orthorhombic germanium selenide, Na<sub>Ge</sub> by HSE06 + a hydrogenic model with r2SCAN's band mass (remark: not checked against measurements) -> trap level E<sub>t</sub> − E<sub>v</sub> (0/1−) 0.04 eV, trap depth E<sub>c</sub> − E<sub>t</sub> (0/1−) 1.31 eV